Simulation summary

At the hybrid DFT (HSE06) level, AgAu3Al4O8 in R-3m shows a bulk modulus of 186 GPa. According to DFT (PBEsol), cubic NbNi₇ in Fm3̄m has a bulk modulus of 227 GPa. At the SevenNet-0 (machine-learned potential) level, monoclinic PtCoGeSi in Pm shows a bulk modulus of 154 GPa. At the PET-OMAD-S (machine-learned potential) level, monoclinic ordered BeSnP₁.₅As₀.₅ in C2 shows a bulk modulus of 72 GPa. At the DFT (PBEsol) level, tetragonal Zr₄WMn₅ in P4/mmm shows a bulk modulus of 183 GPa. At the DFT (PBEsol) level, orthorhombic SrPdNiAl₅ in Imm2 shows a bulk modulus of 83 GPa. According to MACE-MPA-0 (machine-learned potential), tetragonal AgPtAu₆ in I4/mmm (at the lattice parameters of MgPtAu₆) has a bulk modulus of 143 GPa. At the DFT (PBEsol) level, rhombohedral Ru₃Cu₂ in R3̄m shows a bulk modulus of 250 GPa. According to PET-OMat-S (machine-learned potential), orthorhombic Ni₂CuPb in Pmmn has a bulk modulus of 96 GPa. According to HSE06+D3, Kr in P63/mmc has a bulk modulus of 2 GPa. Experimentally, Kr (fcc, Fm-3m) has a bulk modulus of 3.5 GPa. At the DFT (r2SCAN) level, monoclinic SrCa₂PbTe₄ in P2/m shows a bulk modulus of 39 GPa. At the DFT (PBEsol) level, rhombohedral Mg₂ZrPbO₆ in R3 shows a bulk modulus of 143 GPa. According to DFT (r2SCAN), tetragonal Lu₂ScInN in P4/mmm has a bulk modulus of 105 GPa. At the MACE-MPA-0 (machine-learned potential) level, In3Al3P5Sb in P3m1 shows a bulk modulus of 73 GPa. According to SevenNet-0 (machine-learned potential), Pt4Cd3Al in I4/mmm (on the lattice of Pt4Zn3Al) has a bulk modulus of 277 GPa. At the PET-MAD-S 1.6 (machine-learned potential) level, ZrTa3C2 in C2/m shows a bulk modulus of 207 GPa.